DFT results

Experimentally, Ge2Bi2Te5 (P-3m1) has a = 4.281, c = 17.265 Å (trigonal, 87 K). With r2SCAN+rVV10, we obtain for hexagonal Ge₂Bi₂Te₅ (space group P3̄m1) an a-axis lattice constant of 4.267 Å and a c-axis lattice parameter of 17.88 Å.